Calculated properties

tetragonal rubidium disilicate (Rb2Si2O5) (#88), temperature: 300 / Boltzmann equation in PET-MAD, on a structure that the potential relaxed and DFT didn't / average lattice thermal conductivity at 300 K from the Boltzmann transport equation with a machine-learned potential: 0.90 W/(m K) / largest principal value of the lattice thermal conductivity tensor at 300 K (machine learning interatomic potential, phonon BTE): 0.98 W/(m K) / Boltzmann-transport lattice thermal conductivity κ_l along the poorest-conducting direction at 300 K from a machine-learned force field: 0.72 W/(m K) / κ_L,max/κ_L,min at 300 K (MLIP, BTE): 1.36 / average isotopically pure lattice thermal conductivity at 300 K (BTE, machine-learning potential): 0.92 W/(m K) / average phonon linewidth-to-frequency ratio at 300 K from the Boltzmann transport equation with a machine-learned interatomic potential: 2.68 %
cubic magnesium zinc sulfide MgZn3S4 (#215), temperature: 300 / Boltzmann equation in PET-MAD, on a structure that the potential relaxed and DFT didn't / average lattice thermal conductivity at 300 K from the Boltzmann transport equation with a machine-learned potential: 21.40 W/(m K) / largest principal value of the lattice thermal conductivity tensor at 300 K (machine learning interatomic potential, phonon BTE): 21.40 W/(m K) / Boltzmann-transport lattice thermal conductivity κ_l along the poorest-conducting direction at 300 K from a machine-learned force field: 21.40 W/(m K) / κ_L,max/κ_L,min at 300 K (MLIP, BTE): 1.00 / average isotopically pure lattice thermal conductivity at 300 K (BTE, machine-learning potential): 22.45 W/(m K) / average phonon linewidth-to-frequency ratio at 300 K from the Boltzmann transport equation with a machine-learned interatomic potential: 1.17 %
tetragonal cadmium zinc antimonide CdZnSb4 (#76), temperature: 300 / Boltzmann equation in PET-MAD, on a structure that the potential relaxed and DFT didn't / average lattice thermal conductivity at 300 K from the Boltzmann transport equation with a machine-learned potential: 3.68 W/(m K) / largest principal value of the lattice thermal conductivity tensor at 300 K (machine learning interatomic potential, phonon BTE): 3.97 W/(m K) / Boltzmann-transport lattice thermal conductivity κ_l along the poorest-conducting direction at 300 K from a machine-learned force field: 3.10 W/(m K) / κ_L,max/κ_L,min at 300 K (MLIP, BTE): 1.28 / average isotopically pure lattice thermal conductivity at 300 K (BTE, machine-learning potential): 3.70 W/(m K) / average phonon linewidth-to-frequency ratio at 300 K from the Boltzmann transport equation with a machine-learned interatomic potential: 1.29 %
NaNpSbO6 (P312), temperature: 300 / Boltzmann equation in PET-OMat, on a structure that the potential relaxed and DFT didn't / average lattice thermal conductivity at 300 K from the Boltzmann transport equation with a machine-learned potential: 4.51 W/(m K) / largest principal value of the lattice thermal conductivity tensor at 300 K (machine learning interatomic potential, phonon BTE): 6.24 W/(m K) / Boltzmann-transport lattice thermal conductivity κ_l along the poorest-conducting direction at 300 K from a machine-learned force field: 1.05 W/(m K) / κ_L,max/κ_L,min at 300 K (MLIP, BTE): 5.91 / average isotopically pure lattice thermal conductivity at 300 K (BTE, machine-learning potential): 4.52 W/(m K) / average phonon linewidth-to-frequency ratio at 300 K from the Boltzmann transport equation with a machine-learned interatomic potential: 3.20 %
orthorhombic CsVTeO6 (#46), temperature: 300 / Boltzmann equation in PET-MAD, on a structure that the potential relaxed and DFT didn't / average lattice thermal conductivity at 300 K from the Boltzmann transport equation with a machine-learned potential: 3.44 W/(m K) / largest principal value of the lattice thermal conductivity tensor at 300 K (machine learning interatomic potential, phonon BTE): 4.08 W/(m K) / Boltzmann-transport lattice thermal conductivity κ_l along the poorest-conducting direction at 300 K from a machine-learned force field: 2.56 W/(m K) / κ_L,max/κ_L,min at 300 K (MLIP, BTE): 1.60 / average isotopically pure lattice thermal conductivity at 300 K (BTE, machine-learning potential): 3.45 W/(m K) / average phonon linewidth-to-frequency ratio at 300 K from the Boltzmann transport equation with a machine-learned interatomic potential: 2.06 %
monoclinic barium strontium copper oxide BaSrCu12O8 (#4), temperature: 300 / Boltzmann equation in PET-MAD, on a structure that the potential relaxed and DFT didn't / average lattice thermal conductivity at 300 K from the Boltzmann transport equation with a machine-learned potential: 0.60 W/(m K) / largest principal value of the lattice thermal conductivity tensor at 300 K (machine learning interatomic potential, phonon BTE): 0.65 W/(m K) / Boltzmann-transport lattice thermal conductivity κ_l along the poorest-conducting direction at 300 K from a machine-learned force field: 0.51 W/(m K) / κ_L,max/κ_L,min at 300 K (MLIP, BTE): 1.27 / average isotopically pure lattice thermal conductivity at 300 K (BTE, machine-learning potential): 0.60 W/(m K) / average phonon linewidth-to-frequency ratio at 300 K from the Boltzmann transport equation with a machine-learned interatomic potential: 5.52 %
monoclinic Cs4Hg3Zn3Si2Se12 (#15), temperature: 300 / Boltzmann equation in PET-MAD, on a structure that the potential relaxed and DFT didn't / average lattice thermal conductivity at 300 K from the Boltzmann transport equation with a machine-learned potential: 0.33 W/(m K) / largest principal value of the lattice thermal conductivity tensor at 300 K (machine learning interatomic potential, phonon BTE): 0.38 W/(m K) / Boltzmann-transport lattice thermal conductivity κ_l along the poorest-conducting direction at 300 K from a machine-learned force field: 0.27 W/(m K) / κ_L,max/κ_L,min at 300 K (MLIP, BTE): 1.44 / average isotopically pure lattice thermal conductivity at 300 K (BTE, machine-learning potential): 0.34 W/(m K) / average phonon linewidth-to-frequency ratio at 300 K from the Boltzmann transport equation with a machine-learned interatomic potential: 5.39 %
Cs3GaO3 (P21/c), temperature: 300 / Boltzmann equation in PET-MAD, on a structure that the potential relaxed and DFT didn't / average lattice thermal conductivity at 300 K from the Boltzmann transport equation with a machine-learned potential: 0.54 W/(m K) / largest principal value of the lattice thermal conductivity tensor at 300 K (machine learning interatomic potential, phonon BTE): 0.64 W/(m K) / Boltzmann-transport lattice thermal conductivity κ_l along the poorest-conducting direction at 300 K from a machine-learned force field: 0.48 W/(m K) / κ_L,max/κ_L,min at 300 K (MLIP, BTE): 1.33 / average isotopically pure lattice thermal conductivity at 300 K (BTE, machine-learning potential): 0.54 W/(m K) / average phonon linewidth-to-frequency ratio at 300 K from the Boltzmann transport equation with a machine-learned interatomic potential: 5.45 %
orthorhombic zinc beryllium telluride ZnBeTe2 (#26), temperature: 300 / Boltzmann equation in PET-MAD, on a structure that the potential relaxed and DFT didn't / average lattice thermal conductivity at 300 K from the Boltzmann transport equation with a machine-learned potential: 17.63 W/(m K) / largest principal value of the lattice thermal conductivity tensor at 300 K (machine learning interatomic potential, phonon BTE): 19.75 W/(m K) / Boltzmann-transport lattice thermal conductivity κ_l along the poorest-conducting direction at 300 K from a machine-learned force field: 16.50 W/(m K) / κ_L,max/κ_L,min at 300 K (MLIP, BTE): 1.20 / average isotopically pure lattice thermal conductivity at 300 K (BTE, machine-learning potential): 18.91 W/(m K) / average phonon linewidth-to-frequency ratio at 300 K from the Boltzmann transport equation with a machine-learned interatomic potential: 0.59 %
orthorhombic IrPTe (#29), temperature: 300 / Boltzmann equation in PET-MAD, on a structure that the potential relaxed and DFT didn't / average lattice thermal conductivity at 300 K from the Boltzmann transport equation with a machine-learned potential: 32.56 W/(m K) / largest principal value of the lattice thermal conductivity tensor at 300 K (machine learning interatomic potential, phonon BTE): 35.94 W/(m K) / Boltzmann-transport lattice thermal conductivity κ_l along the poorest-conducting direction at 300 K from a machine-learned force field: 28.87 W/(m K) / κ_L,max/κ_L,min at 300 K (MLIP, BTE): 1.24 / average isotopically pure lattice thermal conductivity at 300 K (BTE, machine-learning potential): 35.57 W/(m K) / average phonon linewidth-to-frequency ratio at 300 K from the Boltzmann transport equation with a machine-learned interatomic potential: 0.21 %
tetragonal potassium magnesium aluminum phosphide KMgAlP2 (#119), temperature: 300 / Boltzmann equation in PET-MAD, on a structure that the potential relaxed and DFT didn't / average lattice thermal conductivity at 300 K from the Boltzmann transport equation with a machine-learned potential: 4.26 W/(m K) / largest principal value of the lattice thermal conductivity tensor at 300 K (machine learning interatomic potential, phonon BTE): 5.65 W/(m K) / Boltzmann-transport lattice thermal conductivity κ_l along the poorest-conducting direction at 300 K from a machine-learned force field: 1.48 W/(m K) / κ_L,max/κ_L,min at 300 K (MLIP, BTE): 3.82 / average isotopically pure lattice thermal conductivity at 300 K (BTE, machine-learning potential): 4.31 W/(m K) / average phonon linewidth-to-frequency ratio at 300 K from the Boltzmann transport equation with a machine-learned interatomic potential: 1.57 %
cubic K4Tl4Al6Si6O24ClF (#195), temperature: 300 / Boltzmann equation in PET-MAD, on a structure that the potential relaxed and DFT didn't / average lattice thermal conductivity at 300 K from the Boltzmann transport equation with a machine-learned potential: 1.06 W/(m K) / largest principal value of the lattice thermal conductivity tensor at 300 K (machine learning interatomic potential, phonon BTE): 1.06 W/(m K) / Boltzmann-transport lattice thermal conductivity κ_l along the poorest-conducting direction at 300 K from a machine-learned force field: 1.06 W/(m K) / average isotopically pure lattice thermal conductivity at 300 K (BTE, machine-learning potential): 1.06 W/(m K) / average phonon linewidth-to-frequency ratio at 300 K from the Boltzmann transport equation with a machine-learned interatomic potential: 4.73 % / relative coherence contribution to the lattice thermal conductivity at 300 K (BTE, machine-learned potential): 57.22 %
monoclinic Si3As4 (#11), temperature: 300 / Boltzmann equation in PET-MAD, on a structure that the potential relaxed and DFT didn't / average lattice thermal conductivity at 300 K from the Boltzmann transport equation with a machine-learned potential: 12.88 W/(m K) / largest principal value of the lattice thermal conductivity tensor at 300 K (machine learning interatomic potential, phonon BTE): 28.72 W/(m K) / Boltzmann-transport lattice thermal conductivity κ_l along the poorest-conducting direction at 300 K from a machine-learned force field: 1.89 W/(m K) / κ_L,max/κ_L,min at 300 K (MLIP, BTE): 15.23 / average isotopically pure lattice thermal conductivity at 300 K (BTE, machine-learning potential): 12.95 W/(m K) / average phonon linewidth-to-frequency ratio at 300 K from the Boltzmann transport equation with a machine-learned interatomic potential: 0.36 %
cubic lanthanum manganese oxide La2Mn2O7 (#227), temperature: 300 / Boltzmann equation in PET-OMat, on a structure that the potential relaxed and DFT didn't / average lattice thermal conductivity at 300 K from the Boltzmann transport equation with a machine-learned potential: 4.74 W/(m K) / largest principal value of the lattice thermal conductivity tensor at 300 K (machine learning interatomic potential, phonon BTE): 4.74 W/(m K) / Boltzmann-transport lattice thermal conductivity κ_l along the poorest-conducting direction at 300 K from a machine-learned force field: 4.74 W/(m K) / κ_L,max/κ_L,min at 300 K (MLIP, BTE): 1.00 / average isotopically pure lattice thermal conductivity at 300 K (BTE, machine-learning potential): 4.75 W/(m K) / average phonon linewidth-to-frequency ratio at 300 K from the Boltzmann transport equation with a machine-learned interatomic potential: 2.33 %
Ni2GeO4 (Fd-3m), temperature: 300 / Boltzmann equation in PET-OMat, on a structure that the potential relaxed and DFT didn't / average lattice thermal conductivity at 300 K from the Boltzmann transport equation with a machine-learned potential: 28.69 W/(m K) / largest principal value of the lattice thermal conductivity tensor at 300 K (machine learning interatomic potential, phonon BTE): 28.69 W/(m K) / Boltzmann-transport lattice thermal conductivity κ_l along the poorest-conducting direction at 300 K from a machine-learned force field: 28.69 W/(m K) / κ_L,max/κ_L,min at 300 K (MLIP, BTE): 1.00 / average isotopically pure lattice thermal conductivity at 300 K (BTE, machine-learning potential): 29.57 W/(m K) / average phonon linewidth-to-frequency ratio at 300 K from the Boltzmann transport equation with a machine-learned interatomic potential: 1.08 %
monoclinic platinum titanium oxide Pt2TiO6 (#12), temperature: 300 / Boltzmann equation in PET-MAD, on a structure that the potential relaxed and DFT didn't / average lattice thermal conductivity at 300 K from the Boltzmann transport equation with a machine-learned potential: 28.29 W/(m K) / largest principal value of the lattice thermal conductivity tensor at 300 K (machine learning interatomic potential, phonon BTE): 50.57 W/(m K) / Boltzmann-transport lattice thermal conductivity κ_l along the poorest-conducting direction at 300 K from a machine-learned force field: 13.00 W/(m K) / κ_L,max/κ_L,min at 300 K (MLIP, BTE): 3.89 / average isotopically pure lattice thermal conductivity at 300 K (BTE, machine-learning potential): 28.48 W/(m K) / average phonon linewidth-to-frequency ratio at 300 K from the Boltzmann transport equation with a machine-learned interatomic potential: 1.86 %